First-principles data

With transition-state theory on HSE06-D3(BJ)//r2SCAN+rVV10, we obtain for the reaction SiH3CH3(g) → SiH2CH3* + H* (dissociative adsorption) at the two atoms of the upper terrace's last dimer (bare Si and bare Si) on clean Si(001)-2×1 with rebonded SB steps (4.73 nm² cell) (remark: r2SCAN+rVV10 missed its lab check on barriers; a structure isn't fully relaxed; the steps were kept buckled, though a level form with spins is lower in some methods) a log10 of the rate constant in s⁻¹ from the adsorbed state at 400 °C of 10.6, a log10 of the rate constant in s⁻¹ from the adsorbed state at 600 °C of 10.9, a log10 of the rate constant in s⁻¹ from the adsorbed state at 800 °C of 11.2 and a log10 of the rate constant in s⁻¹ from the adsorbed state at 1000 °C of 11.3.
With transition-state theory on r2SCAN+rVV10, we obtain for the reaction O-MoCl4* + Si2H6 → O-MoHCl3* + SiH2(SiH3)Cl (ligand swap with a co-reactant; following O-H* + MoCl5 → O-MoCl4* + HCl; the grafted Mo is bonded to one O of the surface) on low-cristobalite SiO2(101) with 4.9 single silanol groups per square nanometre (1.63 nm² supercell) (remark: not checked against measurements) a log10 of the rate constant in s⁻¹ from the adsorbed state at 300 °C of 5.5 and a log10 of the rate constant in s⁻¹ from the adsorbed state at 400 °C of 6.3.
Calculations on the reaction ZnEt* → Zn* + Et* (further dissociation; following ZnEt2 → ZnEt* + Et*; the grafted Zn is bonded to three Ir of the surface) on bare Ir(111) (1.02 nm² cell) with transition-state theory on RPBE//r2SCAN+rVV10 (remark: not checked against measurements) yield a lg(k/s⁻¹) at 100 °C of 0.9, a lg(k/s⁻¹) at 200 °C of 3.1, a lg(k/s⁻¹) at 300 °C of 4.5 and a lg(k/s⁻¹) at 400 °C of 5.5.
Calculations on the reaction SiH4(g) → SiH3* + H* (dissociative adsorption) at the two atoms of one dimer (bare Ge and bare Ge) on otherwise H-saturated Si(001)(2×1) (2.36 nm² supercell) with transition-state theory on ωB97M-V//r2SCAN+rVV10 (remark: r2SCAN+rVV10 missed its lab check on barriers) yield a log10 of the rate constant in s⁻¹ from the adsorbed state at 800 °C of 8.9 and a log10 of the rate constant in s⁻¹ from the adsorbed state at 1000 °C of 9.4.
Calculations on the reaction CH3* + H* → CH2* + H2(g) (elimination from an adsorbed fragment; the group's H leaves with the other site's H) at two neighbouring top atoms (C-CH3 and C-H) on (000-1) surface of 4H-SiC with H adsorbed on the remaining sites (cell area 0.98 nm²) with transition-state theory on RPBE//r2SCAN+rVV10 (remark: not checked against measurements) yield a log₁₀[k(1100 °C)/s⁻¹] for the barrier-crossing step of 1.5, a log₁₀[k(1350 °C)/s⁻¹] for the barrier-crossing step of 3.7 and a log₁₀[k(1600 °C)/s⁻¹] for the barrier-crossing step of 5.3.
Calculations on the reaction OH* + H* → O* + H2(g) (elimination from an adsorbed fragment; the group's H leaves with the other site's H) at two neighbouring top atoms (Ga-OH and Ga-H) on H-terminated GaN(0001) apart from the reaction site (3/4 ML H, 1.05 nm² supercell) with transition-state theory on rev-vdW-DF2//r2SCAN+rVV10 (remark: not checked against measurements; the surface rearranged as it relaxed) yield a lg(k/s⁻¹) at 700 °C of 5.4, a lg(k/s⁻¹) at 900 °C of 6.5 and a lg(k/s⁻¹) at 1100 °C of 7.3.
Calculations on the etch step *OH + *OH → *O + H2O(g) (H2O forming from OH and a neighbouring OH; once the site has reacted with 2 HBr) on clean α-Al2O3(0001) surface (cell area 1.37 nm²) with transition-state theory on r2SCAN+rVV10 (remark: not checked against measurements; the initial surface may have a lower form; the products lie above the transition state) yield a common logarithm of the barrier-crossing rate coefficient in s⁻¹ at 25 °C of -12.3, a common logarithm of the barrier-crossing rate coefficient in s⁻¹ at 250 °C of -1.1 and a common logarithm of the barrier-crossing rate coefficient in s⁻¹ at 600 °C of 4.8.
Calculations on the reaction O-H* + TiCl4 → O-TiCl3* + HCl (first ligand exchange) on hydroxylated monoclinic ZrO2(-111), with 4.5 bridging OH per nm² (1.33 nm² cell) with transition-state theory on rev-vdW-DF2//r2SCAN+rVV10 (remark: r2SCAN+rVV10 missed its lab check on barriers) yield a log10 of the rate constant in s⁻¹ from the adsorbed state at 100 °C of 3.7, a log10 of the rate constant in s⁻¹ from the adsorbed state at 200 °C of 5.5, a log10 of the rate constant in s⁻¹ from the adsorbed state at 300 °C of 6.7 and a log10 of the rate constant in s⁻¹ from the adsorbed state at 400 °C of 7.5.